First-principles data

With DFT-r2SCAN, we obtain for monoclinic ZnFe₄C (space group C2/c) a mean Bader basin volume (Fe) of 11.1 Å³, a mean Bader basin volume (Zn) of 12.9 Å³ and a mean Bader basin volume (C) of 8.8 Å³.
With DFT-r2SCAN, we obtain for orthorhombic LTON (space group I2₁2₁2₁) a mean Bader basin volume (La) of 17.6 Å³, a mean Bader basin volume (Ti) of 7.0 Å³, a mean Bader basin volume (O) of 12.1 Å³ and a mean Bader basin volume (N) of 12.8 Å³.
Calculations on monoclinic SnSmF₇ (space group P2₁/c) with DFT-r2SCAN yield a mean Bader basin volume (Sm) of 14.5 Å³, a mean Bader basin volume (Sn) of 9.2 Å³ and a mean Bader basin volume (F) of 15.4 Å³.
Calculations on Ra4TeI5 (space group Immm) with r²SCAN+rVV10 yield a mean Bader basin volume (Ra) of 35.4 Å³, a mean Bader basin volume (Te) of 58.2 Å³ and a mean Bader basin volume (I) of 57.2 Å³.
With DFT-r2SCAN, we obtain for tetragonal Ir₂ZrMg (space group P4/mmm) a mean Bader basin volume (Mg) of 5.0 Å³, a mean Bader basin volume (Zr) of 11.9 Å³ and a mean Bader basin volume (Ir) of 24.0 Å³.
Calculations on monoclinic TaSrON₂ (space group C2/m) with DFT-r2SCAN yield a mean Bader basin volume (Sr) of 18.2 Å³, a mean Bader basin volume (Ta) of 11.4 Å³, a mean Bader basin volume (O) of 19.4 Å³ and a mean Bader basin volume (N) of 15.0 Å³.
Calculations on cubic OsV (space group Pm3̄m) with DFT-r2SCAN yield a mean Bader basin volume (V) of 8.6 Å³ and a mean Bader basin volume (Os) of 18.6 Å³.
Calculations on trigonal Zr₆N (space group P3̄1m) with DFT-r2SCAN yield a mean Bader basin volume (Zr) of 22.2 Å³ and a mean Bader basin volume (N) of 11.9 Å³.
Calculations on trigonal IrAlScO₆ (space group P3̄1c) with DFT-r2SCAN yield a mean Bader basin volume (Sc) of 8.6 Å³, a mean Bader basin volume (Al) of 3.1 Å³, a mean Bader basin volume (Ir) of 10.5 Å³ and a mean Bader basin volume (O) of 12.3 Å³.
With r²SCAN+rVV10, we obtain for LuOBr (space group P4/nmm) a mean Bader basin volume (Lu) of 12.9 Å³, a mean Bader basin volume (O) of 11.6 Å³ and a mean Bader basin volume (Br) of 33.6 Å³.
With r²SCAN+rVV10, we obtain for monoclinic PuAgCsSeS₂ (space group P2₁/m) a mean Bader basin volume (Cs) of 37.6 Å³, a mean Bader basin volume (Ag) of 19.7 Å³, a mean Bader basin volume (Pu) of 19.1 Å³, a mean Bader basin volume (Se) of 34.0 Å³ and a mean Bader basin volume (S) of 30.8 Å³.
With r²SCAN+rVV10, we obtain for monoclinic C₆H₁₁NO₃ (space group P2₁) a mean Bader basin volume (C) of 7.3 Å³, a mean Bader basin volume (H) of 5.3 Å³, a mean Bader basin volume (O) of 16.6 Å³ and a mean Bader basin volume (N) of 8.4 Å³.